DFT results

## CsNpI4 (space group C2/c)
r²SCAN+U results
Np spin moment magnitude (with SOC): 3.71 μB
net spin magnetisation including spin-orbit coupling: 3.89 μB per formula unit